Relaxed structures from a DFT study of a free-standing (011) film of 8 cation layers cut from antipolar orthorhombic (Pbca) Hf0.5Zr0.5O2; indexed on a 10.0 × 5.2 × 5.1 Å cell, Hf and Zr in alternate planes, with 6 H2O taken up on each face per 73 Å² cell

They can include metastable forms, forms that only their symmetry keeps from distorting, and reference structures, such as a clean host or a free molecule. Many lattices were held, and may come from another functional. Learned potentials proposed many of the starting structures, and made any amorphous part.

A film (24 H, 16 Hf, 76 O and 16 Zr atoms), relaxed in r2SCAN+rVV10:
132
Lattice="7.2856 0 0 0 10.0227 0 0 0 32" pbc="T T F"
H 2.647 0.17 7.026
H 3.222 4.651 7.049
H 4.121 7.21 6.991
H 6.13 1.803 7.5
O 3.389 0.07 7.63
H 5.672 4.934 7.649
H 1.192 2.257 7.676
O 6.659 4.924 7.742
O 3.842 4.955 7.718
H 3.773 8.624 7.727
H 6.865 3.968 7.82
O 4.093 7.648 7.847
O 2.128 2.52 7.876
O 6.865 2.062 8.066
H 1.986 3.324 8.426
O 1.386 7.062 8.61
H 1.357 8.035 8.626
H 4.075 3.562 8.811
H 5.601 8.015 8.802
Zr 3.213 6.112 9.422
Zr 3.143 1.044 9.456
O 5.107 0.295 9.611
O 4.094 2.962 9.598
O 1.594 4.803 9.614
O 6.159 7.913 9.593
O 1.39 9.823 9.561
Hf 7.156 6.046 9.732
O 5.191 5.414 9.844
Hf 7.029 1.046 9.876
O 1.393 2.16 10.465
O 3.297 7.902 10.469
Zr 5.01 8.865 11.244
Zr 5.048 3.924 11.321
O 3.351 0.218 11.432
O 6.09 2.132 11.409
O 7.03 4.723 11.386
O 3.292 5.249 11.418
O 0.601 7.101 11.377
Hf 1.68 3.856 11.543
Hf 1.661 8.855 11.503
O 7.018 9.747 11.527
O 3.372 2.879 12.306
O 5.195 7.131 12.345
Zr 6.945 6.19 13.105
O 1.559 0.233 13.183
Zr 6.904 1.181 13.156
O 0.681 2.912 13.248
O 2.489 7.913 13.202
O 5.14 9.813 13.195
O 5.289 4.796 13.277
O 1.632 5.246 13.298
Hf 3.508 1.158 13.377
Hf 3.556 6.182 13.351
O 7.073 7.943 14.134
O 5.224 2.124 14.163
Zr 1.506 3.86 14.948
Zr 1.534 8.87 14.919
O 3.45 4.786 15.007
O 7.053 5.251 15.046
O 4.368 7.14 15.042
O 7.156 0.236 15.101
O 2.536 2.094 15.06
O 3.509 9.801 15.11
Hf 5.408 3.867 15.209
Hf 5.431 8.88 15.157
O 7.107 2.903 15.981
O 1.666 7.107 15.955
Zr 3.413 6.177 16.742
O 5.328 0.243 16.819
Zr 3.387 1.168 16.773
O 6.259 7.917 16.843
O 4.41 2.936 16.878
O 1.758 4.793 16.931
O 5.389 5.253 16.94
O 1.653 9.8 16.858
Hf 0.008 1.159 17.029
Hf 0.036 6.171 17.008
O 1.704 2.129 17.804
O 3.551 7.939 17.761
Zr 5.298 8.863 18.538
Zr 5.27 3.854 18.588
O 3.638 0.23 18.74
O 6.31 2.106 18.703
O 7.208 4.783 18.662
O 3.523 5.256 18.708
O 0.836 7.142 18.686
Hf 1.885 3.872 18.85
Hf 1.926 8.856 18.817
O 0.008 9.803 18.754
O 3.59 2.882 19.617
O 5.419 7.149 19.628
Zr 7.191 1.174 20.409
Zr 7.13 6.184 20.43
O 5.429 9.868 20.443
O 1.829 0.245 20.465
O 5.491 4.797 20.524
O 2.78 7.927 20.502
O 0.958 2.927 20.553
O 1.813 5.296 20.56
Hf 3.786 1.148 20.67
Hf 3.75 6.135 20.666
O 5.478 2.151 21.461
O 0.111 7.931 21.456
Zr 1.691 3.952 22.227
O 3.646 4.697 22.214
O 4.954 7.018 22.237
Zr 1.816 8.968 22.208
O 0.056 0.249 22.334
O 2.728 2.062 22.335
O 7.246 5.159 22.343
Hf 5.72 8.953 22.321
Hf 5.61 3.886 22.428
O 3.775 9.711 22.407
H 3.085 1.693 23.15
H 0.066 1.9 23.219
H 4.7 6.75 23.162
O 2.123 7.132 23.177
O 0.057 2.874 23.305
H 1.282 6.659 23.266
H 3.308 6.652 24.326
O 6.159 8.807 24.296
O 4.842 3.816 24.379
O 2.259 4.042 24.431
O 1.416 9.482 24.444
H 3.25 3.872 24.543
H 0.432 9.279 24.547
H 4.387 5.629 24.838
O 4.202 6.582 24.75
H 5.662 8.174 24.831
H 1.743 3.398 24.928
H 5.414 3.369 25.009
H 1.873 8.813 24.969

A film (24 H, 16 Hf, 76 O and 16 Zr atoms), relaxed in r2SCAN+rVV10:
132
Lattice="7.2856 0 0 0 10.0227 0 0 0 32.2" pbc="T T F"
H 6.881 5.852 7.016
H 2.549 0.188 7.225
H 3.203 4.623 7.224
H 4.001 7.226 7.197
H 6.158 1.623 7.555
H 5.517 5.28 7.686
O 3.32 0.098 7.794
H 1.14 2.256 7.836
O 3.82 5.045 7.829
O 6.482 5.511 7.82
H 3.719 8.662 7.916
O 2.069 2.559 8.048
O 4.057 7.692 8.037
O 6.911 1.749 8.136
H 1.888 3.348 8.609
O 1.366 7.08 8.764
H 1.351 8.054 8.813
H 4.088 3.555 8.974
H 5.569 8.033 8.985
Zr 3.094 1.061 9.628
Zr 3.186 6.123 9.606
O 5.042 0.299 9.801
O 4.058 2.974 9.766
O 1.553 4.828 9.776
O 6.115 7.939 9.786
O 1.37 9.805 9.758
Hf 7.121 6.084 9.919
Hf 6.991 1.018 10.031
O 5.178 5.38 9.991
O 1.347 2.164 10.624
O 3.257 7.893 10.661
Zr 4.961 8.879 11.43
Zr 5.025 3.922 11.492
O 3.306 0.226 11.617
O 6.058 2.135 11.569
O 7.001 4.738 11.567
O 3.265 5.251 11.583
O 0.566 7.116 11.554
Hf 1.643 3.86 11.705
Hf 1.623 8.869 11.691
O 6.975 9.746 11.707
O 3.334 2.882 12.469
O 5.164 7.13 12.515
Zr 6.867 1.19 13.322
Zr 6.91 6.193 13.283
O 1.519 0.242 13.363
O 0.649 2.918 13.415
O 2.458 7.919 13.384
O 5.102 9.822 13.374
O 5.255 4.799 13.451
O 1.602 5.252 13.466
Hf 3.524 6.187 13.522
Hf 3.47 1.168 13.552
O 5.189 2.135 14.33
O 7.039 7.95 14.308
Zr 1.471 3.869 15.118
Zr 1.498 8.876 15.095
O 2.502 2.103 15.234
O 3.416 4.793 15.18
O 7.021 5.257 15.219
O 4.339 7.144 15.214
O 7.12 0.244 15.275
Hf 5.397 8.887 15.332
O 3.474 9.809 15.286
Hf 5.373 3.874 15.383
O 1.633 7.113 16.131
O 7.074 2.909 16.152
Zr 3.352 1.174 16.947
Zr 3.381 6.183 16.914
O 5.293 0.251 16.994
O 6.228 7.924 17.017
O 1.619 9.807 17.032
O 4.377 2.942 17.05
O 1.725 4.799 17.104
O 5.357 5.259 17.113
Hf 7.26 1.166 17.202
Hf 0.004 6.177 17.183
O 3.519 7.946 17.933
O 1.67 2.136 17.978
Zr 5.265 8.87 18.71
Zr 5.238 3.86 18.762
O 7.176 4.79 18.836
O 3.605 0.237 18.913
O 6.277 2.113 18.876
O 3.491 5.264 18.881
O 0.805 7.148 18.86
O 7.261 9.81 18.927
Hf 1.853 3.879 19.022
Hf 1.893 8.863 18.99
O 3.558 2.889 19.79
O 5.388 7.156 19.801
O 1.797 0.253 20.637
Zr 7.158 1.18 20.583
Zr 7.098 6.19 20.604
O 5.397 9.875 20.616
O 0.926 2.933 20.725
O 5.459 4.804 20.697
O 1.782 5.303 20.733
O 2.75 7.935 20.673
Hf 3.754 1.155 20.842
Hf 3.719 6.142 20.839
O 5.446 2.158 21.635
O 0.081 7.938 21.628
Zr 1.66 3.957 22.397
O 3.615 4.703 22.387
O 4.927 7.023 22.409
Zr 1.785 8.977 22.377
O 0.023 0.256 22.506
O 2.694 2.067 22.509
O 7.216 5.165 22.516
Hf 5.688 8.959 22.493
Hf 5.579 3.893 22.602
O 3.745 9.718 22.579
H 3.054 1.7 23.324
H 4.673 6.757 23.334
O 2.098 7.141 23.346
H 0.034 1.907 23.393
H 1.258 6.667 23.436
O 0.025 2.881 23.478
H 3.281 6.662 24.495
O 6.131 8.816 24.468
O 4.812 3.826 24.553
O 2.228 4.052 24.6
O 1.388 9.49 24.613
H 3.219 3.883 24.714
H 0.404 9.287 24.717
O 4.174 6.592 24.92
H 4.358 5.64 25.01
H 5.635 8.182 25.003
H 1.712 3.41 25.1
H 1.846 8.821 25.137
H 5.383 3.378 25.184

A film (24 H, 16 Hf, 76 O and 16 Zr atoms), relaxed in r2SCAN+rVV10:
132
Lattice="7.2856 0 0 0 10.0227 0 0 0 32.2" pbc="T T F"
H 3.253 6.023 6.997
H 7.072 1.341 7.229
H 3.261 1.537 7.219
H 6.953 6.486 7.222
H 4.365 7.8 7.376
O 4.894 8.622 7.365
H 5.55 5.828 7.626
H 4.271 9.342 7.552
H 1.199 0.727 7.664
O 3.9 6.072 7.706
O 0.202 0.696 7.81
O 2.826 0.915 7.809
O 6.544 5.799 7.761
H 7.013 3.437 8.679
O 1.391 7.147 8.814
H 1.397 8.119 8.876
H 5.706 8.297 8.888
O 6.35 2.842 9.043
H 4.687 3.117 9.132
O 3.882 3.089 9.715
Zr 3.166 6.103 9.688
O 5.039 0.374 9.791
O 1.508 4.897 9.843
O 6.074 7.984 9.752
Zr 3.101 1.134 9.873
Hf 7.097 6.135 9.937
O 1.465 9.821 9.855
Hf 6.994 1.078 9.978
O 5.166 5.401 9.976
O 1.367 2.205 10.588
O 3.278 7.863 10.662
Zr 5.018 8.855 11.443
Zr 5.048 3.897 11.46
O 6.984 4.757 11.594
O 3.284 5.205 11.641
O 0.517 7.147 11.59
O 3.362 0.134 11.713
O 6.023 2.101 11.655
Hf 1.633 3.878 11.728
Hf 1.62 8.858 11.725
O 6.99 9.795 11.68
O 3.328 2.798 12.408
O 5.158 7.122 12.531
Zr 6.873 1.176 13.341
Zr 6.898 6.167 13.313
O 1.523 0.228 13.381
O 0.663 2.912 13.427
O 2.457 7.89 13.415
O 5.15 9.794 13.417
O 5.252 4.764 13.462
O 1.598 5.244 13.489
Hf 3.501 1.148 13.597
Hf 3.527 6.166 13.553
O 7.047 7.929 14.336
O 5.185 2.115 14.377
Zr 1.47 3.849 15.143
Zr 1.505 8.856 15.119
O 3.415 4.772 15.203
O 7.02 5.239 15.245
O 4.357 7.117 15.239
O 7.134 0.223 15.309
O 2.508 2.087 15.256
O 3.483 9.786 15.312
Hf 5.375 3.859 15.408
Hf 5.411 8.869 15.36
O 7.08 2.89 16.173
O 1.64 7.095 16.161
Zr 3.387 6.165 16.942
O 5.301 0.233 17.022
Zr 3.361 1.157 16.975
O 6.238 7.904 17.049
O 4.381 2.927 17.079
O 1.731 4.78 17.13
O 5.363 5.24 17.141
O 1.631 9.788 17.06
Hf 7.269 1.145 17.227
Hf 0.011 6.159 17.212
O 1.678 2.117 18.002
O 3.528 7.927 17.958
Zr 5.273 8.85 18.738
Zr 5.245 3.841 18.79
O 3.613 0.218 18.939
O 6.285 2.095 18.902
O 7.183 4.77 18.864
O 3.496 5.245 18.909
O 0.813 7.127 18.89
Hf 1.86 3.86 19.048
Hf 1.901 8.843 19.014
O 7.269 9.791 18.953
O 3.565 2.869 19.817
O 5.396 7.135 19.829
Zr 7.166 1.161 20.609
Zr 7.104 6.169 20.633
O 5.405 9.854 20.642
O 1.805 0.231 20.663
O 5.465 4.782 20.724
O 2.76 7.915 20.697
O 0.935 2.913 20.751
O 1.789 5.282 20.762
Hf 3.761 1.134 20.868
Hf 3.726 6.121 20.87
O 5.454 2.136 21.66
O 0.089 7.915 21.658
Zr 1.668 3.934 22.425
O 3.624 4.679 22.416
O 4.937 7.002 22.436
Zr 1.795 8.952 22.401
O 0.032 0.234 22.532
O 2.702 2.043 22.535
O 7.222 5.141 22.544
Hf 5.696 8.939 22.519
Hf 5.586 3.868 22.629
O 3.753 9.697 22.604
H 3.065 1.677 23.349
H 0.044 1.881 23.417
H 4.687 6.73 23.361
O 2.116 7.109 23.359
O 0.034 2.855 23.503
H 1.274 6.638 23.45
H 3.296 6.621 24.516
O 6.127 8.798 24.497
O 4.814 3.775 24.577
O 2.233 4.026 24.629
O 1.39 9.443 24.638
H 3.223 3.846 24.741
H 0.404 9.248 24.743
O 4.188 6.55 24.944
H 4.369 5.597 25.035
H 5.634 8.16 25.03
H 1.711 3.384 25.122
H 5.383 3.318 25.203
H 1.844 8.768 25.157

A film (24 H, 16 Hf, 76 O and 16 Zr atoms), relaxed in r2SCAN+rVV10:
132
Lattice="7.2856 0 0 0 10.0227 0 0 0 32" pbc="T T F"
H 6.889 5.846 6.983
H 2.563 0.175 7.192
H 3.215 4.61 7.189
H 4.014 7.21 7.163
H 6.171 1.587 7.523
H 5.528 5.267 7.653
O 3.333 0.082 7.763
H 1.15 2.236 7.803
O 3.831 5.03 7.795
O 6.493 5.501 7.786
H 3.732 8.647 7.882
O 2.079 2.54 8.013
O 4.07 7.677 8.003
O 6.922 1.726 8.103
H 1.9 3.329 8.573
O 1.377 7.065 8.729
H 1.363 8.039 8.778
H 4.099 3.538 8.944
H 5.582 8.02 8.953
Zr 3.105 1.045 9.597
Zr 3.198 6.109 9.572
O 4.067 2.958 9.736
O 1.565 4.815 9.744
O 1.382 9.79 9.727
O 5.054 0.285 9.77
O 6.127 7.925 9.754
Hf 7.133 6.07 9.886
Hf 7.003 1.004 10.002
O 5.19 5.364 9.957
O 1.358 2.151 10.591
O 3.269 7.879 10.628
Zr 4.973 8.866 11.399
O 6.07 2.121 11.54
Zr 5.036 3.909 11.462
O 7.012 4.724 11.535
O 3.277 5.237 11.55
O 0.578 7.103 11.521
O 3.317 0.212 11.586
Hf 1.655 3.846 11.673
Hf 1.635 8.855 11.66
O 6.987 9.732 11.677
O 3.345 2.867 12.439
O 5.175 7.116 12.481
Zr 6.922 6.182 13.248
O 1.53 0.228 13.334
Zr 6.877 1.176 13.294
O 5.112 9.807 13.346
O 0.662 2.902 13.385
O 5.266 4.786 13.419
O 1.614 5.237 13.432
O 2.468 7.906 13.353
Hf 3.482 1.155 13.524
Hf 3.535 6.173 13.489
O 5.202 2.121 14.3
O 7.049 7.937 14.279
Zr 1.485 3.855 15.085
O 3.428 4.78 15.148
Zr 1.51 8.863 15.064
O 7.131 0.23 15.25
O 2.52 2.089 15.208
O 7.033 5.243 15.183
O 4.349 7.132 15.181
Hf 5.407 8.874 15.307
O 3.484 9.796 15.262
Hf 5.386 3.862 15.353
O 7.086 2.895 16.123
O 1.644 7.102 16.094
Zr 3.369 1.164 16.923
Zr 3.392 6.175 16.88
O 5.303 0.234 16.971
O 4.398 2.923 17.019
O 6.231 7.91 16.99
O 1.63 9.791 17.009
O 1.73 4.787 17.066
O 5.368 5.244 17.076
Hf 0.01 6.163 17.145
Hf 7.265 1.153 17.174
O 1.685 2.114 17.935
O 3.526 7.935 17.916
Zr 5.245 3.846 18.742
Zr 5.292 8.86 18.703
O 7.179 4.779 18.801
O 3.504 5.242 18.824
O 0.814 7.151 18.809
O 3.648 0.214 18.92
O 6.282 2.088 18.856
Hf 1.897 8.865 18.938
O 7.259 9.804 18.905
Hf 1.863 3.854 18.98
O 3.567 2.88 19.744
O 5.386 7.123 19.753
O 1.796 0.277 20.582
Zr 7.147 1.195 20.579
Zr 7.104 6.174 20.552
O 0.921 2.93 20.662
O 5.434 4.781 20.691
O 1.812 5.293 20.672
O 2.681 7.882 20.665
O 5.441 9.8 20.676
Hf 3.788 1.163 20.849
Hf 3.747 6.107 20.775
O 5.478 2.146 21.605
O 0.066 7.895 21.645
Zr 1.784 8.965 22.234
Zr 1.674 3.979 22.338
O 3.598 4.75 22.398
O 7.216 5.153 22.363
O 4.726 7.139 22.421
O 2.697 2.115 22.458
O 3.71 9.721 22.495
O 0.117 0.202 22.576
Hf 5.673 9.009 22.597
Hf 5.582 3.925 22.689
H 3.324 2.145 23.224
H 4.884 6.497 23.155
H 0.136 1.978 23.443
O 0.114 2.951 23.46
O 1.856 7.816 24.019
O 4.657 2.613 24.159
H 5.077 1.195 24.322
O 5.519 5.361 24.325
H 1.809 6.028 24.275
O 5.363 0.197 24.437
O 1.704 5.057 24.442
H 6.197 6.865 24.415
H 0.208 7.791 24.37
O 6.501 7.824 24.372
H 0.778 4.95 24.71
H 2.521 8.072 24.667
H 4.758 5.284 24.908
H 6.143 0.186 25
H 4.451 2.99 25.017

A film (24 H, 16 Hf, 76 O and 16 Zr atoms), relaxed in r2SCAN+rVV10:
132
Lattice="7.2856 0 0 0 10.0227 0 0 0 31.9" pbc="T T F"
H 2.628 0.157 7.043
H 4.106 7.203 7.008
H 3.207 4.648 7.062
H 6.114 1.794 7.515
O 3.37 0.059 7.647
H 1.175 2.249 7.691
O 3.824 4.948 7.735
H 5.65 4.928 7.666
H 3.754 8.618 7.743
H 6.844 3.962 7.834
O 6.637 4.919 7.757
O 2.11 2.51 7.89
O 4.073 7.641 7.864
O 6.847 2.057 8.082
H 1.97 3.316 8.439
O 1.366 7.056 8.625
H 1.336 8.029 8.642
H 4.055 3.555 8.827
H 5.58 8.008 8.818
Zr 3.191 6.107 9.438
Zr 3.124 1.037 9.472
O 5.088 0.29 9.627
O 4.074 2.955 9.614
O 1.574 4.797 9.63
O 6.14 7.908 9.608
O 1.37 9.817 9.577
Hf 7.136 6.04 9.747
Hf 7.01 1.042 9.893
O 5.171 5.409 9.86
O 1.375 2.154 10.481
O 3.277 7.896 10.485
Zr 5.028 3.92 11.336
Zr 4.992 8.86 11.26
O 3.332 0.213 11.448
O 6.072 2.127 11.425
O 7.01 4.718 11.402
O 3.272 5.244 11.434
O 0.582 7.096 11.392
Hf 1.642 8.85 11.518
O 6.999 9.742 11.543
Hf 1.661 3.851 11.559
O 3.353 2.874 12.323
O 5.176 7.125 12.36
Zr 6.925 6.186 13.121
O 1.54 0.229 13.199
Zr 6.884 1.176 13.172
O 2.469 7.908 13.217
O 5.121 9.808 13.212
O 0.663 2.906 13.266
O 5.269 4.791 13.293
O 1.613 5.241 13.313
Hf 3.49 1.154 13.394
Hf 3.537 6.177 13.366
O 5.207 2.119 14.18
O 7.054 7.939 14.151
Zr 1.518 8.866 14.932
Zr 1.488 3.856 14.964
O 3.431 4.783 15.024
O 7.14 0.231 15.122
O 2.524 2.09 15.079
O 7.034 5.246 15.058
O 4.35 7.138 15.056
O 3.49 9.798 15.13
Hf 5.389 3.864 15.227
Hf 5.412 8.876 15.178
O 7.089 2.899 16
O 1.649 7.106 15.966
O 5.308 0.238 16.841
Zr 3.374 1.167 16.794
Zr 3.395 6.179 16.755
O 4.399 2.928 16.894
O 1.733 4.792 16.941
O 6.233 7.914 16.863
O 1.636 9.794 16.88
Hf 7.271 1.155 17.047
O 5.371 5.248 16.951
Hf 0.013 6.168 17.018
O 1.689 2.118 17.808
O 3.53 7.939 17.79
Zr 5.247 3.851 18.615
Zr 5.296 8.864 18.576
O 6.285 2.092 18.729
O 7.181 4.784 18.676
O 3.507 5.246 18.698
O 0.816 7.156 18.683
O 3.652 0.218 18.792
Hf 1.902 8.869 18.811
O 7.263 9.809 18.777
Hf 1.866 3.858 18.853
O 3.569 2.885 19.619
O 5.389 7.128 19.628
Zr 7.15 1.2 20.45
Zr 7.106 6.179 20.427
O 1.799 0.282 20.454
O 0.924 2.935 20.534
O 1.815 5.298 20.544
O 2.684 7.888 20.54
O 5.445 9.804 20.549
O 5.436 4.786 20.565
Hf 3.75 6.112 20.649
Hf 3.791 1.168 20.722
O 5.481 2.151 21.478
O 0.068 7.9 21.52
Zr 1.786 8.972 22.107
Zr 1.676 3.984 22.209
O 7.218 5.158 22.237
O 2.698 2.119 22.331
O 3.6 4.755 22.272
O 4.728 7.145 22.295
O 0.12 0.208 22.448
O 3.713 9.727 22.368
Hf 5.676 9.015 22.47
Hf 5.584 3.929 22.563
H 4.886 6.503 23.029
H 3.325 2.149 23.097
H 0.139 1.983 23.313
O 0.117 2.956 23.332
O 1.857 7.826 23.895
O 4.659 2.617 24.033
H 1.81 6.037 24.145
H 5.078 1.203 24.194
O 5.523 5.364 24.2
H 0.21 7.798 24.245
O 6.503 7.83 24.246
O 5.365 0.203 24.308
O 1.705 5.066 24.312
H 6.199 6.871 24.29
H 2.52 8.082 24.544
H 0.778 4.96 24.58
H 4.762 5.287 24.784
H 6.143 0.192 24.874
H 4.454 2.994 24.892

A film (24 H, 16 Hf, 76 O and 16 Zr atoms), relaxed in r2SCAN+rVV10:
132
Lattice="7.2856 0 0 0 10.0227 0 0 0 32" pbc="T T F"
H 4.31 7.05 7.01
H 2.642 9.872 7.027
H 3.996 4.738 7.118
H 0.691 5.065 7.39
H 6.201 1.94 7.486
H 2.549 3.155 7.617
O 3.414 9.836 7.6
H 1.247 2.24 7.697
O 2.237 2.201 7.666
O 3.248 4.654 7.717
O 7.056 4.969 7.683
H 3.691 8.829 7.703
H 6.94 4 7.852
O 4.105 7.429 7.868
O 6.89 2.202 8.104
O 1.329 7.069 8.589
H 1.306 8.04 8.611
H 5.449 7.872 8.812
H 3.862 3.548 8.879
Zr 3.192 6.107 9.374
Zr 3.112 1.016 9.469
O 1.363 9.827 9.518
O 5.081 0.313 9.572
O 4.022 2.911 9.622
O 6.07 7.885 9.582
O 1.563 4.881 9.718
O 5.189 5.285 9.675
Hf 7.111 6.058 9.737
Hf 7.008 1.069 9.863
O 1.383 2.16 10.436
O 3.262 7.908 10.444
Zr 4.99 8.856 11.222
Zr 5.031 3.92 11.291
O 3.33 0.225 11.416
O 6.069 2.127 11.395
O 6.981 4.736 11.391
O 3.333 5.252 11.404
O 0.553 7.124 11.379
Hf 1.673 3.868 11.526
Hf 1.636 8.842 11.494
O 6.999 9.754 11.494
O 3.346 2.885 12.312
O 5.175 7.123 12.315
Zr 6.885 1.176 13.142
Zr 6.92 6.184 13.096
O 1.539 0.228 13.164
O 0.653 2.911 13.233
O 2.474 7.911 13.181
O 5.123 9.809 13.175
O 5.27 4.791 13.272
O 1.617 5.247 13.267
Hf 3.541 6.172 13.332
Hf 3.489 1.16 13.367
O 7.055 7.945 14.119
O 5.206 2.116 14.155
Zr 1.488 3.856 14.926
Zr 1.518 8.867 14.904
O 2.513 2.088 15.048
O 3.428 4.782 14.992
O 7.043 5.247 15.032
O 4.358 7.135 15.022
O 7.141 0.235 15.086
Hf 5.415 8.877 15.141
O 3.492 9.798 15.094
Hf 5.392 3.864 15.194
O 1.652 7.104 15.937
O 7.092 2.901 15.967
Zr 3.398 6.172 16.724
O 5.313 0.241 16.804
Zr 3.372 1.165 16.758
O 6.246 7.913 16.827
O 1.638 9.796 16.842
O 4.392 2.934 16.862
O 1.743 4.789 16.915
O 5.375 5.25 16.922
Hf 7.279 1.156 17.013
Hf 0.022 6.167 16.992
O 3.537 7.936 17.742
O 1.689 2.124 17.791
Zr 5.284 8.859 18.52
Zr 5.256 3.85 18.572
O 7.193 4.779 18.646
O 3.624 0.226 18.723
O 6.296 2.103 18.687
O 3.509 5.254 18.692
O 0.824 7.137 18.67
O 7.28 9.8 18.737
Hf 1.871 3.869 18.833
Hf 1.912 8.852 18.799
O 3.577 2.879 19.6
O 5.407 7.145 19.61
O 1.816 0.241 20.448
Zr 7.177 1.17 20.393
Zr 7.116 6.179 20.414
O 5.416 9.864 20.426
O 0.945 2.923 20.537
O 5.477 4.793 20.507
O 1.8 5.292 20.544
O 2.768 7.924 20.483
Hf 3.773 1.144 20.653
Hf 3.737 6.131 20.651
O 5.466 2.147 21.445
O 0.098 7.925 21.44
Zr 1.679 3.946 22.211
O 3.635 4.692 22.198
O 4.943 7.014 22.22
Zr 1.804 8.962 22.188
O 0.043 0.244 22.317
O 2.715 2.057 22.319
O 7.234 5.153 22.326
Hf 5.707 8.949 22.304
Hf 5.598 3.881 22.411
O 3.762 9.707 22.389
H 3.074 1.688 23.134
H 4.69 6.745 23.145
H 0.054 1.895 23.203
H 1.276 6.652 23.244
O 2.117 7.124 23.154
O 0.045 2.869 23.289
H 3.3 6.644 24.308
O 6.144 8.806 24.281
O 4.829 3.805 24.361
O 2.247 4.038 24.415
O 1.404 9.468 24.425
H 3.238 3.866 24.526
H 0.419 9.269 24.529
O 4.193 6.574 24.735
H 4.377 5.622 24.823
H 5.648 8.172 24.815
H 1.731 3.396 24.912
H 1.859 8.797 24.947
H 5.4 3.354 24.99

A film (24 H, 16 Hf, 76 O and 16 Zr atoms), relaxed in r2SCAN+rVV10:
132
Lattice="7.2856 0 0 0 10.0227 0 0 0 32.1" pbc="T T F"
H 3.435 6.655 6.99
H 6.883 1.253 7.158
H 3.099 1.844 7.19
H 4.424 4.394 7.175
H 7.112 6.562 7.162
O 4.596 3.44 7.272
H 1.056 0.782 7.538
H 5.589 6.119 7.524
O 3.985 6.207 7.639
O 0.07 0.592 7.677
O 2.611 1.212 7.734
H 5.472 3.364 7.734
O 6.574 5.934 7.657
O 1.419 7.165 8.724
H 4.064 3.308 8.849
H 0.15 3.39 8.836
H 1.415 8.138 8.82
O 6.605 2.902 8.928
H 5.741 8.359 8.867
O 5.037 0.341 9.642
Zr 3.19 6.153 9.608
Zr 3.082 1.092 9.724
O 1.536 4.889 9.723
O 6.062 7.959 9.682
O 1.445 9.798 9.738
O 3.797 3.065 9.778
O 5.174 5.361 9.842
Hf 7.117 6.106 9.83
Hf 6.99 1.077 9.875
O 1.363 2.134 10.592
O 3.28 7.899 10.577
Zr 5.061 3.897 11.362
Zr 5.017 8.879 11.383
O 5.994 2.082 11.544
O 7.005 4.747 11.483
O 3.305 5.24 11.54
O 0.536 7.144 11.474
O 3.366 0.159 11.622
Hf 1.672 3.866 11.62
Hf 1.62 8.869 11.643
O 6.989 9.793 11.587
O 3.34 2.857 12.403
O 5.173 7.131 12.425
Zr 6.884 1.189 13.242
Zr 6.922 6.17 13.209
O 1.529 0.234 13.292
O 0.657 2.925 13.331
O 2.468 7.895 13.315
O 5.156 9.802 13.331
O 5.275 4.779 13.363
O 1.613 5.247 13.382
Hf 3.507 1.164 13.509
Hf 3.541 6.168 13.457
O 7.06 7.933 14.232
O 5.204 2.116 14.29
Zr 1.486 3.854 15.04
Zr 1.516 8.863 15.029
O 3.432 4.778 15.104
O 7.04 5.246 15.146
O 4.369 7.126 15.141
O 7.145 0.228 15.212
O 2.509 2.086 15.171
O 3.494 9.792 15.221
Hf 5.393 3.866 15.309
Hf 5.424 8.874 15.268
O 7.096 2.899 16.08
O 1.655 7.099 16.062
Zr 3.402 6.17 16.844
O 5.315 0.237 16.929
Zr 3.374 1.162 16.885
O 4.395 2.932 16.98
O 1.747 4.784 17.031
O 5.378 5.246 17.041
O 6.254 7.909 16.952
O 1.642 9.792 16.967
Hf 7.282 1.152 17.13
Hf 0.027 6.162 17.114
O 1.69 2.12 17.912
O 3.542 7.932 17.862
Zr 5.289 8.855 18.643
Zr 5.259 3.846 18.691
O 3.627 0.221 18.845
O 6.298 2.1 18.806
O 7.197 4.775 18.765
O 3.512 5.25 18.81
O 0.828 7.131 18.792
Hf 1.914 8.847 18.921
O 7.282 9.795 18.858
Hf 1.875 3.866 18.951
O 3.58 2.874 19.719
O 5.41 7.14 19.731
Zr 7.181 1.166 20.51
Zr 7.119 6.175 20.535
O 5.419 9.859 20.547
O 1.819 0.236 20.569
O 5.48 4.787 20.627
O 2.773 7.919 20.604
O 0.949 2.919 20.655
O 1.803 5.287 20.664
Hf 3.775 1.14 20.773
Hf 3.74 6.126 20.771
O 5.468 2.141 21.563
O 0.103 7.922 21.559
Zr 1.681 3.941 22.329
O 3.637 4.685 22.318
O 4.949 7.008 22.339
Zr 1.808 8.958 22.309
O 0.046 0.24 22.437
O 2.717 2.051 22.438
O 7.236 5.148 22.447
Hf 5.711 8.944 22.423
Hf 5.6 3.874 22.531
O 3.767 9.702 22.51
H 3.08 1.686 23.253
H 0.056 1.888 23.32
H 4.698 6.737 23.263
O 2.123 7.116 23.269
O 0.047 2.862 23.407
H 1.281 6.646 23.361
H 3.306 6.631 24.422
O 6.149 8.793 24.399
O 4.828 3.791 24.48
O 2.247 4.029 24.533
O 1.405 9.456 24.545
H 3.237 3.854 24.645
H 0.42 9.255 24.648
O 4.198 6.559 24.849
H 4.38 5.606 24.936
H 5.654 8.156 24.932
H 1.727 3.384 25.025
H 5.402 3.345 25.11
H 1.861 8.785 25.067
